Simulation summary

At the LDA level, B6N5As (R32, No. 155) shows a directionally averaged hole effective mass (harmonic mean) of 0.412 m_e.
At the PBE0 level, HgZnSeTe (P3m1, No. 156) shows a calculated direct gap Eg,dir of 0.956 eV.
According to PET-OMat-S (machine-learned potential), Mg2SSe (P-4m2, No. 115) ((001) plane strained biaxially by +3.6%) has a ΔE vs. the undeformed cell of 8.700 meV atom⁻¹ and an average in-plane stress (tensile positive) of 1.513 GPa.
According to WC, NbMo3 (Cmmm, No. 65) (remark: without LO-TO splitting) has a top zone-centre optical mode of 263 cm^-1.